Computed values

CaMnReO8 (Cm) / PET-OMAD-S+D3(BJ) (machine-learned potential) / mixing energy relative to CaMn2O8 and CaRe2O8 in the P-3m1 structure -1.582 meV per atom
Ca2Mn3ReO16 (Cm) / PBEsol (remark: doubtful: it includes the strain energy of another functional's geometry) / mixing energy relative to CaMn2O8 and CaRe2O8 in the P-3m1 structure 0.626 meV per atom